Relaxed structures from a DFT study of the reaction O-H* + O-SnBr3* → (O)2SnBr2* + HBr (later ligand exchange; following O-H* + SnBr4 → O-SnBr3* + HBr; the grafted Sn is bonded to one O and one OH of the surface) on hydroxylated rutile SnO2(110), with 4.7 terminal OH and 4.7 bridging OH per nm²

They can include metastable forms and reference structures, such as a clean host or a free molecule. Learned potentials proposed many of the starting structures, and made any amorphous part.

A slab (Br3H23O108Sn49), relaxed in r2SCAN+rVV10 with the first 90 atoms held:
183
Lattice="11.7086 0 0 4.0184 10.9974 0 0 0 30" pbc="T T F"
H 0.828 0.143 6.003
H 3.453 1.976 6.006
H 6.062 3.806 6
H 8.692 5.643 6.003
H 11.317 7.475 6.007
H 13.927 9.304 6.001
O 2.922 1.295 6.444
O 5.537 3.125 6.444
O 8.164 4.962 6.444
O 10.786 6.794 6.445
O 13.402 8.622 6.445
O 4.319 10.459 6.444
H 6.565 1.755 6.693
H 9.187 3.588 6.692
H 11.807 5.422 6.694
H 2.718 7.256 6.695
H 5.341 9.089 6.694
H 7.963 10.921 6.693
O 7.095 1.01 7.107
O 9.716 2.843 7.107
O 12.337 4.676 7.109
O 3.249 6.51 7.108
O 5.871 8.343 7.108
O 8.492 10.176 7.108
O 9.669 0.12 8.24
O 12.29 1.953 8.241
O 3.202 3.786 8.242
O 5.824 5.619 8.24
O 8.445 7.452 8.241
O 11.066 9.284 8.242
Sn 2.659 1.777 8.392
Sn 5.279 3.61 8.392
Sn 7.901 5.443 8.391
Sn 10.522 7.275 8.392
Sn 13.143 9.109 8.392
Sn 4.056 10.942 8.392
Sn 8.5 1.793 8.464
Sn 11.122 3.626 8.466
Sn 2.034 5.459 8.466
Sn 4.655 7.292 8.465
Sn 7.277 9.125 8.466
Sn 9.898 10.958 8.466
O 4.719 1.633 8.638
O 7.339 3.466 8.635
O 9.961 5.299 8.638
O 12.582 7.132 8.639
O 3.494 8.965 8.635
O 6.116 10.798 8.637
O 7.262 0.776 9.745
O 9.883 2.609 9.745
O 12.504 4.442 9.746
O 3.417 6.274 9.745
O 6.038 8.107 9.745
O 8.659 9.94 9.746
O 11.658 0.071 10.449
O 2.571 1.904 10.45
O 5.192 3.738 10.449
O 7.813 5.571 10.449
O 10.434 7.403 10.45
O 13.055 9.236 10.45
Sn 1.314 0.911 11.747
O 5.114 1.058 11.712
Sn 3.936 2.744 11.747
O 7.735 2.891 11.712
Sn 6.556 4.577 11.747
O 10.356 4.724 11.713
Sn 9.178 6.41 11.747
O 12.977 6.557 11.713
Sn 11.799 8.243 11.747
O 3.89 8.39 11.713
Sn 14.42 10.076 11.748
O 6.511 10.223 11.714
Sn 7.173 0.905 11.802
Sn 9.794 2.737 11.802
Sn 12.415 4.57 11.802
Sn 3.328 6.403 11.802
Sn 5.949 8.236 11.802
Sn 8.57 10.069 11.803
O 9.226 0.759 11.857
O 11.847 2.592 11.857
O 2.76 4.425 11.857
O 5.381 6.258 11.858
O 8.002 8.091 11.858
O 10.623 9.924 11.857
O 2.657 1.782 13.054
O 5.278 3.615 13.054
O 7.899 5.448 13.054
O 10.52 7.281 13.055
O 13.141 9.114 13.055
O 4.054 10.947 13.054
O 7.124 0.972 13.849
O 9.748 2.806 13.849
O 12.363 4.639 13.85
O 3.276 6.475 13.844
O 5.901 8.308 13.846
O 8.523 10.139 13.848
O 12.264 2 15.049
O 3.174 3.829 15.042
O 5.797 5.665 15.043
O 8.419 7.496 15.049
Sn 11.696 0.02 15.098
O 9.642 0.162 15.055
Sn 2.609 1.851 15.1
Sn 5.229 3.684 15.098
Sn 7.851 5.517 15.1
Sn 13.707 5.508 15.148
Sn 4.621 7.345 15.146
Sn 10.471 7.349 15.102
Sn 13.091 9.183 15.104
O 11.039 9.326 15.052
Sn 5.843 0.011 15.161
O 4.666 1.697 15.186
Sn 8.467 1.846 15.156
O 7.288 3.531 15.187
Sn 11.088 3.681 15.162
O 9.91 5.364 15.185
O 12.531 7.197 15.195
O 3.441 9.03 15.189
Sn 7.244 9.178 15.154
O 6.064 10.863 15.185
O 3.36 6.35 16.441
O 5.978 8.188 16.448
O 7.212 0.848 16.451
O 9.832 2.69 16.453
O 12.45 4.539 16.464
O 8.6 10.013 16.456
O 5.139 3.808 17.148
O 11.62 0.139 17.153
O 2.52 1.976 17.155
O 7.773 5.637 17.154
O 10.397 7.456 17.163
O 13.005 9.294 17.168
O 5.063 1.111 18.252
O 7.688 2.946 18.256
O 10.313 4.789 18.274
O 3.815 8.44 18.269
O 6.453 10.277 18.28
Sn 1.285 0.963 18.441
Sn 3.909 2.784 18.432
Sn 6.532 4.612 18.427
Sn 9.144 6.455 18.445
O 12.963 6.635 18.361
Sn 11.759 8.288 18.446
Sn 14.389 10.133 18.424
Sn 7.125 0.967 18.509
Sn 9.745 2.813 18.513
Sn 12.372 4.641 18.528
Sn 3.301 6.462 18.489
Sn 5.893 8.3 18.5
Sn 8.513 10.138 18.523
O 9.207 0.81 18.632
O 5.368 6.288 18.618
O 10.585 9.956 18.64
O 11.825 2.633 18.656
O 2.742 4.466 18.656
O 7.971 8.128 18.666
O 2.689 1.744 19.792
O 5.315 3.561 19.772
O 7.92 5.411 19.794
O 10.552 7.24 19.804
O 13.093 9.202 19.781
O 4.075 10.914 19.79
H 3.217 1.005 20.223
H 5.843 2.824 20.204
H 8.444 4.674 20.227
H 11.078 6.496 20.225
H 4.593 10.17 20.207
O 5.543 8.693 20.426
O 6.864 1.448 20.452
O 9.486 3.297 20.457
O 12.123 5.114 20.474
O 3.28 6.795 20.525
O 8.29 10.658 20.463
H 13.464 8.757 20.565
H 6.318 0.777 20.888
H 8.98 2.613 20.917
H 11.611 4.429 20.928
H 2.742 6.129 20.981
H 7.858 9.98 21.004
Sn 4.836 7.678 21.944
Br 5.152 5.326 22.655
Br 14.54 8.888 22.842
Br 6.612 8.698 23.427

A slab (Br3H23O108Sn49), relaxed in r2SCAN+rVV10 with the first 90 atoms held:
183
Lattice="11.7086 0 0 4.0184 10.9974 0 0 0 30" pbc="T T F"
H 0.828 0.143 6.003
H 3.453 1.976 6.006
H 6.062 3.806 6
H 8.692 5.643 6.003
H 11.317 7.475 6.007
H 13.927 9.304 6.001
O 2.922 1.295 6.444
O 5.537 3.125 6.444
O 8.164 4.962 6.444
O 10.786 6.794 6.445
O 13.402 8.622 6.445
O 4.319 10.459 6.444
H 6.565 1.755 6.693
H 9.187 3.588 6.692
H 11.807 5.422 6.694
H 2.718 7.256 6.695
H 5.341 9.089 6.694
H 7.963 10.921 6.693
O 7.095 1.01 7.107
O 9.716 2.843 7.107
O 12.337 4.676 7.109
O 3.249 6.51 7.108
O 5.871 8.343 7.108
O 8.492 10.176 7.108
O 9.669 0.12 8.24
O 12.29 1.953 8.241
O 3.202 3.786 8.242
O 5.824 5.619 8.24
O 8.445 7.452 8.241
O 11.066 9.284 8.242
Sn 2.659 1.777 8.392
Sn 5.279 3.61 8.392
Sn 7.901 5.443 8.391
Sn 10.522 7.275 8.392
Sn 13.143 9.109 8.392
Sn 4.056 10.942 8.392
Sn 8.5 1.793 8.464
Sn 11.122 3.626 8.466
Sn 2.034 5.459 8.466
Sn 4.655 7.292 8.465
Sn 7.277 9.125 8.466
Sn 9.898 10.958 8.466
O 4.719 1.633 8.638
O 7.339 3.466 8.635
O 9.961 5.299 8.638
O 12.582 7.132 8.639
O 3.494 8.965 8.635
O 6.116 10.798 8.637
O 7.262 0.776 9.745
O 9.883 2.609 9.745
O 12.504 4.442 9.746
O 3.417 6.274 9.745
O 6.038 8.107 9.745
O 8.659 9.94 9.746
O 11.658 0.071 10.449
O 2.571 1.904 10.45
O 5.192 3.738 10.449
O 7.813 5.571 10.449
O 10.434 7.403 10.45
O 13.055 9.236 10.45
Sn 1.314 0.911 11.747
O 5.114 1.058 11.712
Sn 3.936 2.744 11.747
O 7.735 2.891 11.712
Sn 6.556 4.577 11.747
O 10.356 4.724 11.713
Sn 9.178 6.41 11.747
O 12.977 6.557 11.713
Sn 11.799 8.243 11.747
O 3.89 8.39 11.713
Sn 14.42 10.076 11.748
O 6.511 10.223 11.714
Sn 7.173 0.905 11.802
Sn 9.794 2.737 11.802
Sn 12.415 4.57 11.802
Sn 3.328 6.403 11.802
Sn 5.949 8.236 11.802
Sn 8.57 10.069 11.803
O 9.226 0.759 11.857
O 11.847 2.592 11.857
O 2.76 4.425 11.857
O 5.381 6.258 11.858
O 8.002 8.091 11.858
O 10.623 9.924 11.857
O 2.657 1.782 13.054
O 5.278 3.615 13.054
O 7.899 5.448 13.054
O 10.52 7.281 13.055
O 13.141 9.114 13.055
O 4.054 10.947 13.054
O 7.127 0.979 13.848
O 9.744 2.808 13.849
O 12.364 4.642 13.847
O 3.277 6.474 13.847
O 5.896 8.306 13.848
O 8.52 10.142 13.845
O 12.267 1.998 15.047
O 3.174 3.827 15.043
O 8.419 7.5 15.041
O 11.036 9.328 15.04
Sn 5.847 0.013 15.145
Sn 11.696 0.021 15.099
O 9.641 0.165 15.051
Sn 2.609 1.852 15.104
Sn 5.226 3.684 15.104
Sn 7.85 5.52 15.098
O 5.796 5.663 15.052
Sn 10.471 7.35 15.103
Sn 7.242 9.178 15.146
Sn 13.09 9.184 15.099
O 4.667 1.695 15.191
Sn 8.466 1.848 15.163
O 7.286 3.534 15.192
Sn 11.088 3.679 15.155
O 9.909 5.366 15.19
Sn 13.707 5.51 15.155
O 12.528 7.197 15.19
Sn 4.619 7.345 15.157
O 3.44 9.031 15.19
O 6.066 10.863 15.187
O 3.366 6.343 16.448
O 8.604 10.025 16.449
O 7.199 0.846 16.455
O 9.833 2.689 16.451
O 12.455 4.513 16.453
O 5.993 8.189 16.45
O 11.626 0.14 17.149
O 2.536 1.962 17.169
O 5.134 3.789 17.16
O 7.764 5.664 17.152
O 10.373 7.489 17.162
O 12.985 9.315 17.153
O 7.68 2.951 18.228
O 3.834 8.446 18.233
O 5.069 1.11 18.343
O 10.31 4.793 18.268
O 12.924 6.619 18.25
O 6.474 10.287 18.295
Sn 1.278 0.969 18.446
Sn 6.528 4.626 18.416
Sn 9.146 6.46 18.447
Sn 11.764 8.288 18.443
Sn 14.388 10.12 18.417
Sn 7.14 0.971 18.512
Sn 3.896 2.785 18.466
Sn 9.74 2.816 18.512
Sn 12.367 4.641 18.515
Sn 3.276 6.473 18.506
Sn 5.894 8.303 18.503
Sn 8.51 10.152 18.496
O 9.213 0.799 18.625
O 5.356 6.299 18.643
O 11.812 2.638 18.652
O 2.737 4.466 18.657
O 7.983 8.15 18.696
O 10.577 9.962 18.698
O 2.691 1.707 19.797
O 5.312 3.605 19.783
O 7.928 5.403 19.784
O 10.551 7.24 19.807
O 13.172 9.077 19.785
O 4.083 10.878 19.772
H 8.461 4.647 20.195
H 11.077 6.495 20.227
H 13.705 8.333 20.202
H 4.599 10.107 20.175
H 5.831 2.899 20.253
O 7.006 1.507 20.448
O 9.429 3.294 20.446
O 3.016 6.97 20.447
O 5.592 8.799 20.433
O 12.152 5.162 20.454
O 8.251 10.506 20.57
H 8.855 2.622 20.847
H 2.479 6.295 20.888
H 5.079 8.126 20.903
H 6.622 0.831 21.02
H 11.8 4.433 20.985
H 8.146 9.669 21.053
Sn 2.981 0.894 21.676
Br 0.787 1.934 22.332
Br 4.7 2.329 22.714
Br 6.843 9.975 23.298

A slab (Br3H23O108Sn49), relaxed in r2SCAN+rVV10 with the first 90 atoms held:
183
Lattice="11.7086 0 0 4.0184 10.9974 0 0 0 30" pbc="T T F"
H 0.828 0.143 6.003
H 3.453 1.976 6.006
H 6.062 3.806 6
H 8.692 5.643 6.003
H 11.317 7.475 6.007
H 13.927 9.304 6.001
O 2.922 1.295 6.444
O 5.537 3.125 6.444
O 8.164 4.962 6.444
O 10.786 6.794 6.445
O 13.402 8.622 6.445
O 4.319 10.459 6.444
H 6.565 1.755 6.693
H 9.187 3.588 6.692
H 11.807 5.422 6.694
H 2.718 7.256 6.695
H 5.341 9.089 6.694
H 7.963 10.921 6.693
O 7.095 1.01 7.107
O 9.716 2.843 7.107
O 12.337 4.676 7.109
O 3.249 6.51 7.108
O 5.871 8.343 7.108
O 8.492 10.176 7.108
O 9.669 0.12 8.24
O 12.29 1.953 8.241
O 3.202 3.786 8.242
O 5.824 5.619 8.24
O 8.445 7.452 8.241
O 11.066 9.284 8.242
Sn 2.659 1.777 8.392
Sn 5.279 3.61 8.392
Sn 7.901 5.443 8.391
Sn 10.522 7.275 8.392
Sn 13.143 9.109 8.392
Sn 4.056 10.942 8.392
Sn 8.5 1.793 8.464
Sn 11.122 3.626 8.466
Sn 2.034 5.459 8.466
Sn 4.655 7.292 8.465
Sn 7.277 9.125 8.466
Sn 9.898 10.958 8.466
O 4.719 1.633 8.638
O 7.339 3.466 8.635
O 9.961 5.299 8.638
O 12.582 7.132 8.639
O 3.494 8.965 8.635
O 6.116 10.798 8.637
O 7.262 0.776 9.745
O 9.883 2.609 9.745
O 12.504 4.442 9.746
O 3.417 6.274 9.745
O 6.038 8.107 9.745
O 8.659 9.94 9.746
O 11.658 0.071 10.449
O 2.571 1.904 10.45
O 5.192 3.738 10.449
O 7.813 5.571 10.449
O 10.434 7.403 10.45
O 13.055 9.236 10.45
Sn 1.314 0.911 11.747
O 5.114 1.058 11.712
Sn 3.936 2.744 11.747
O 7.735 2.891 11.712
Sn 6.556 4.577 11.747
O 10.356 4.724 11.713
Sn 9.178 6.41 11.747
O 12.977 6.557 11.713
Sn 11.799 8.243 11.747
O 3.89 8.39 11.713
Sn 14.42 10.076 11.748
O 6.511 10.223 11.714
Sn 7.173 0.905 11.802
Sn 9.794 2.737 11.802
Sn 12.415 4.57 11.802
Sn 3.328 6.403 11.802
Sn 5.949 8.236 11.802
Sn 8.57 10.069 11.803
O 9.226 0.759 11.857
O 11.847 2.592 11.857
O 2.76 4.425 11.857
O 5.381 6.258 11.858
O 8.002 8.091 11.858
O 10.623 9.924 11.857
O 2.657 1.782 13.054
O 5.278 3.615 13.054
O 7.899 5.448 13.054
O 10.52 7.281 13.055
O 13.141 9.114 13.055
O 4.054 10.947 13.054
O 7.125 0.975 13.848
O 9.748 2.805 13.848
O 5.897 8.303 13.846
O 8.52 10.141 13.845
O 12.37 4.639 13.851
O 3.279 6.469 13.851
O 8.419 7.497 15.047
O 11.039 9.331 15.038
Sn 5.848 0.012 15.145
Sn 11.694 0.019 15.098
O 9.638 0.163 15.051
Sn 2.61 1.851 15.105
O 12.267 1.997 15.058
Sn 5.229 3.684 15.102
O 3.178 3.827 15.055
Sn 7.849 5.516 15.096
O 5.794 5.663 15.053
Sn 10.474 7.35 15.098
Sn 7.243 9.175 15.144
Sn 13.092 9.181 15.1
O 4.668 1.696 15.193
Sn 8.463 1.844 15.157
O 7.286 3.528 15.18
Sn 11.089 3.681 15.16
O 9.909 5.365 15.184
Sn 13.711 5.511 15.167
O 12.532 7.197 15.186
Sn 4.617 7.345 15.16
O 3.441 9.031 15.181
O 6.066 10.863 15.193
O 9.825 2.678 16.443
O 5.984 8.202 16.446
O 8.607 10.029 16.445
O 7.187 0.856 16.464
O 12.455 4.518 16.459
O 3.363 6.36 16.464
O 7.761 5.626 17.144
O 10.398 7.485 17.15
O 11.615 0.128 17.152
O 2.545 1.96 17.173
O 5.154 3.782 17.163
O 13.001 9.302 17.155
O 10.301 4.776 18.212
O 3.87 8.472 18.245
O 7.674 2.946 18.262
O 12.94 6.613 18.292
O 6.497 10.313 18.331
Sn 1.267 0.963 18.426
O 5.042 1.092 18.403
Sn 6.527 4.627 18.437
Sn 9.158 6.44 18.411
Sn 11.779 8.277 18.448
Sn 14.382 10.116 18.434
Sn 7.127 0.972 18.527
Sn 3.904 2.804 18.454
Sn 9.736 2.811 18.497
Sn 12.369 4.635 18.529
Sn 3.282 6.485 18.538
Sn 5.91 8.305 18.5
Sn 8.526 10.108 18.489
O 9.2 0.796 18.642
O 11.802 2.625 18.619
O 2.742 4.479 18.641
O 7.975 8.102 18.571
O 5.36 6.299 18.654
O 10.6 9.959 18.698
O 2.587 1.863 19.765
O 5.308 3.587 19.806
O 7.932 5.418 19.782
O 10.545 7.234 19.779
O 13.179 9.068 19.793
O 4.072 10.916 19.791
H 5.84 2.86 20.237
H 8.461 4.681 20.212
H 11.062 6.473 20.207
H 13.718 8.311 20.212
H 4.58 10.17 20.208
O 9.493 3.306 20.442
O 11.971 5.079 20.445
O 5.637 8.728 20.441
O 6.961 1.51 20.475
O 2.945 6.987 20.453
O 8.374 10.029 20.566
H 2.768 1.505 20.658
H 11.376 4.408 20.816
H 8.959 2.634 20.89
H 3.756 7.234 20.923
H 9.169 9.564 20.877
H 6.59 0.822 21.039
Sn 6.815 9.124 21.953
Br 2.554 0.515 22.723
Br 8.797 7.824 22.729
Br 5.143 8.127 23.549

A slab (Br3H23O108Sn49), relaxed in r2SCAN+rVV10 with the first 90 atoms held:
183
Lattice="11.7086 0 0 4.0184 10.9974 0 0 0 30" pbc="T T F"
H 0.828 0.143 6.003
H 3.453 1.976 6.006
H 6.062 3.806 6
H 8.692 5.643 6.003
H 11.317 7.475 6.007
H 13.927 9.304 6.001
O 2.922 1.295 6.444
O 5.537 3.125 6.444
O 8.164 4.962 6.444
O 10.786 6.794 6.445
O 13.402 8.622 6.445
O 4.319 10.459 6.444
H 6.565 1.755 6.693
H 9.187 3.588 6.692
H 11.807 5.422 6.694
H 2.718 7.256 6.695
H 5.341 9.089 6.694
H 7.963 10.921 6.693
O 7.095 1.01 7.107
O 9.716 2.843 7.107
O 12.337 4.676 7.109
O 3.249 6.51 7.108
O 5.871 8.343 7.108
O 8.492 10.176 7.108
O 9.669 0.12 8.24
O 12.29 1.953 8.241
O 3.202 3.786 8.242
O 5.824 5.618 8.24
O 8.445 7.452 8.241
O 11.066 9.284 8.242
Sn 2.659 1.777 8.392
Sn 5.279 3.61 8.392
Sn 7.901 5.443 8.391
Sn 10.522 7.275 8.392
Sn 13.143 9.109 8.392
Sn 4.056 10.942 8.392
Sn 8.5 1.793 8.464
Sn 11.122 3.626 8.466
Sn 2.034 5.459 8.466
Sn 4.655 7.292 8.465
Sn 7.277 9.125 8.466
Sn 9.898 10.958 8.466
O 4.719 1.633 8.638
O 7.339 3.466 8.635
O 9.961 5.299 8.638
O 12.582 7.132 8.638
O 3.494 8.965 8.635
O 6.116 10.798 8.637
O 7.262 0.776 9.745
O 9.883 2.609 9.745
O 12.504 4.442 9.746
O 3.417 6.274 9.746
O 6.038 8.107 9.745
O 8.659 9.94 9.746
O 11.658 0.071 10.449
O 2.571 1.904 10.45
O 5.192 3.738 10.449
O 7.813 5.57 10.449
O 10.434 7.403 10.45
O 13.056 9.236 10.45
Sn 1.314 0.911 11.747
O 5.114 1.058 11.712
Sn 3.936 2.744 11.747
O 7.735 2.891 11.712
Sn 6.556 4.577 11.747
O 10.356 4.724 11.713
Sn 9.178 6.41 11.747
O 12.977 6.557 11.713
Sn 11.799 8.243 11.747
O 3.89 8.39 11.713
Sn 14.42 10.076 11.748
O 6.511 10.223 11.714
Sn 7.173 0.904 11.802
Sn 9.794 2.737 11.802
Sn 12.415 4.57 11.802
Sn 3.328 6.403 11.802
Sn 5.949 8.236 11.802
Sn 8.57 10.069 11.802
O 9.226 0.759 11.857
O 11.847 2.592 11.857
O 2.76 4.425 11.858
O 5.381 6.258 11.858
O 8.002 8.091 11.858
O 10.623 9.924 11.857
O 2.657 1.782 13.054
O 5.278 3.615 13.054
O 7.899 5.448 13.054
O 10.52 7.28 13.054
O 13.141 9.114 13.054
O 4.054 10.947 13.054
O 7.125 0.972 13.849
O 9.748 2.805 13.849
O 12.364 4.639 13.849
O 3.277 6.475 13.844
O 5.901 8.308 13.846
O 8.523 10.138 13.848
O 12.264 2 15.049
O 3.174 3.829 15.042
O 5.798 5.664 15.043
O 8.419 7.496 15.049
Sn 11.696 0.02 15.098
O 9.643 0.162 15.055
Sn 2.609 1.85 15.099
Sn 5.229 3.684 15.098
Sn 7.851 5.517 15.1
Sn 13.707 5.508 15.147
Sn 4.622 7.345 15.147
Sn 10.472 7.349 15.102
Sn 13.092 9.182 15.104
O 11.039 9.326 15.052
Sn 5.844 0.011 15.161
O 4.667 1.697 15.185
Sn 8.467 1.846 15.156
O 7.288 3.531 15.186
Sn 11.088 3.681 15.162
O 9.91 5.364 15.183
O 12.531 7.196 15.194
O 3.442 9.03 15.189
Sn 7.244 9.178 15.154
O 6.064 10.863 15.184
O 3.36 6.35 16.44
O 5.978 8.189 16.448
O 7.212 0.848 16.451
O 9.832 2.691 16.453
O 12.45 4.539 16.463
O 8.6 10.014 16.456
O 5.14 3.807 17.147
O 11.621 0.139 17.154
O 2.521 1.973 17.155
O 7.775 5.636 17.154
O 10.398 7.455 17.163
O 13.006 9.293 17.168
O 5.063 1.111 18.253
O 7.688 2.945 18.256
O 10.315 4.789 18.276
O 3.815 8.439 18.272
O 6.453 10.276 18.283
Sn 1.286 0.963 18.441
Sn 3.909 2.783 18.431
Sn 6.533 4.611 18.427
Sn 9.144 6.455 18.446
O 12.964 6.635 18.36
Sn 11.759 8.288 18.446
Sn 14.39 10.132 18.425
Sn 7.126 0.966 18.51
Sn 9.746 2.813 18.513
Sn 12.373 4.641 18.528
Sn 3.302 6.46 18.487
Sn 5.893 8.298 18.503
Sn 8.513 10.138 18.523
O 9.208 0.811 18.63
O 5.37 6.288 18.611
O 10.584 9.956 18.638
O 11.825 2.634 18.658
O 2.742 4.465 18.65
O 7.971 8.128 18.668
O 2.689 1.745 19.792
O 5.314 3.562 19.773
O 7.922 5.41 19.792
O 10.554 7.24 19.805
O 13.089 9.208 19.774
O 4.076 10.913 19.791
H 3.218 1.007 20.223
H 5.842 2.826 20.205
H 8.447 4.671 20.225
H 11.083 6.498 20.226
H 4.597 10.169 20.207
O 5.541 8.689 20.431
O 6.866 1.446 20.452
O 9.485 3.297 20.457
O 12.13 5.122 20.474
O 3.296 6.768 20.523
O 8.29 10.658 20.463
H 13.428 8.814 20.601
H 6.316 0.777 20.888
H 8.975 2.615 20.916
H 11.62 4.439 20.934
H 2.73 6.124 20.977
H 7.848 9.984 21.001
Sn 4.804 7.687 21.945
Br 5.215 5.353 22.663
Br 14.446 8.832 22.813
Br 6.482 8.804 23.472

A slab (Br2H22O108Sn49), relaxed in r2SCAN+rVV10 with the first 90 atoms held:
181
Lattice="11.7086 0 0 4.0184 10.9974 0 0 0 30" pbc="T T F"
H 0.828 0.143 6.003
H 3.453 1.976 6.006
H 6.062 3.806 6
H 8.692 5.643 6.003
H 11.317 7.475 6.007
H 13.927 9.304 6.001
O 2.922 1.295 6.444
O 5.537 3.125 6.444
O 8.164 4.962 6.444
O 10.786 6.794 6.445
O 13.402 8.622 6.445
O 4.319 10.459 6.444
H 6.565 1.755 6.693
H 9.187 3.588 6.692
H 11.807 5.422 6.694
H 2.718 7.256 6.695
H 5.341 9.089 6.694
H 7.963 10.921 6.693
O 7.095 1.01 7.107
O 9.716 2.843 7.107
O 12.337 4.676 7.109
O 3.249 6.51 7.108
O 5.871 8.343 7.108
O 8.492 10.176 7.108
O 9.669 0.12 8.24
O 12.29 1.953 8.241
O 3.202 3.786 8.242
O 5.824 5.618 8.24
O 8.445 7.452 8.241
O 11.066 9.284 8.242
Sn 2.659 1.777 8.392
Sn 5.279 3.61 8.392
Sn 7.901 5.443 8.391
Sn 10.522 7.275 8.392
Sn 13.143 9.109 8.392
Sn 4.056 10.942 8.392
Sn 8.5 1.793 8.464
Sn 11.122 3.626 8.466
Sn 2.034 5.459 8.466
Sn 4.655 7.292 8.465
Sn 7.277 9.125 8.466
Sn 9.898 10.958 8.466
O 4.719 1.633 8.638
O 7.339 3.466 8.635
O 9.961 5.299 8.638
O 12.582 7.132 8.638
O 3.494 8.965 8.635
O 6.116 10.798 8.637
O 7.262 0.776 9.745
O 9.883 2.609 9.745
O 12.504 4.442 9.746
O 3.417 6.274 9.746
O 6.038 8.107 9.745
O 8.659 9.94 9.746
O 11.658 0.071 10.449
O 2.571 1.904 10.45
O 5.192 3.738 10.449
O 7.813 5.57 10.449
O 10.434 7.403 10.45
O 13.056 9.236 10.45
Sn 1.314 0.911 11.747
O 5.114 1.058 11.712
Sn 3.936 2.744 11.747
O 7.735 2.891 11.712
Sn 6.556 4.577 11.747
O 10.356 4.724 11.713
Sn 9.178 6.41 11.747
O 12.977 6.557 11.713
Sn 11.799 8.243 11.747
O 3.89 8.39 11.713
Sn 14.42 10.076 11.748
O 6.511 10.223 11.714
Sn 7.173 0.904 11.802
Sn 9.794 2.737 11.802
Sn 12.415 4.57 11.802
Sn 3.328 6.403 11.802
Sn 5.949 8.236 11.802
Sn 8.57 10.069 11.802
O 9.226 0.759 11.857
O 11.847 2.592 11.857
O 2.76 4.425 11.858
O 5.381 6.258 11.858
O 8.002 8.091 11.858
O 10.623 9.924 11.857
O 2.657 1.782 13.054
O 5.278 3.615 13.054
O 7.899 5.448 13.054
O 10.52 7.28 13.054
O 13.141 9.114 13.054
O 4.054 10.947 13.054
O 7.122 0.975 13.847
O 9.747 2.809 13.847
O 3.275 6.474 13.85
O 5.898 8.308 13.847
O 8.521 10.142 13.847
O 12.366 4.641 13.85
O 9.641 0.162 15.045
O 12.264 1.999 15.047
O 3.176 3.831 15.045
O 5.794 5.665 15.04
O 8.419 7.498 15.043
O 11.039 9.329 15.043
Sn 11.694 0.022 15.099
Sn 2.609 1.852 15.098
Sn 5.229 3.686 15.1
Sn 7.848 5.52 15.099
Sn 10.472 7.35 15.099
Sn 13.091 9.183 15.101
Sn 5.845 0.013 15.156
O 4.668 1.7 15.188
Sn 8.466 1.846 15.15
O 7.287 3.532 15.19
Sn 11.088 3.682 15.161
O 9.906 5.365 15.187
Sn 13.708 5.51 15.16
O 12.531 7.197 15.192
Sn 4.618 7.345 15.153
O 3.442 9.031 15.191
Sn 7.243 9.178 15.151
O 6.063 10.862 15.19
O 9.833 2.674 16.446
O 5.989 8.177 16.448
O 7.212 0.85 16.451
O 12.451 4.527 16.462
O 3.366 6.353 16.459
O 8.604 10.018 16.452
O 11.609 0.145 17.155
O 2.525 1.976 17.152
O 5.138 3.82 17.156
O 7.749 5.654 17.154
O 10.391 7.475 17.153
O 13.003 9.299 17.16
O 10.294 4.779 18.224
O 5.063 1.122 18.262
O 7.686 2.95 18.258
O 12.937 6.625 18.313
O 3.851 8.461 18.26
O 6.456 10.286 18.275
Sn 1.282 0.968 18.428
Sn 3.901 2.797 18.437
Sn 6.528 4.621 18.437
Sn 9.148 6.455 18.43
Sn 11.758 8.289 18.447
Sn 14.386 10.123 18.426
Sn 7.123 0.976 18.51
Sn 9.744 2.807 18.5
Sn 12.358 4.644 18.531
Sn 3.274 6.469 18.517
Sn 5.91 8.31 18.498
Sn 8.522 10.144 18.51
O 11.819 2.63 18.648
O 9.201 0.797 18.656
O 2.727 4.466 18.653
O 5.358 6.297 18.7
O 7.982 8.135 18.65
O 10.597 9.966 18.659
O 2.684 1.744 19.79
O 5.308 3.573 19.788
O 7.934 5.41 19.785
O 10.547 7.23 19.79
O 13.161 9.089 19.799
O 4.076 10.926 19.793
H 3.213 1.001 20.209
H 5.835 2.832 20.213
H 8.46 4.669 20.211
H 11.072 6.465 20.202
H 13.657 8.351 20.241
H 4.602 10.217 20.238
O 9.492 3.297 20.448
O 6.868 1.463 20.456
O 11.976 5.092 20.452
O 3.058 6.91 20.474
O 5.67 8.684 20.476
O 8.268 10.628 20.457
H 11.39 4.418 20.83
H 6.348 0.781 20.905
H 8.983 2.613 20.906
H 7.761 9.938 20.909
Sn 4.567 7.483 21.562
Br 5.826 5.684 22.636
Br 3.584 8.98 23.245
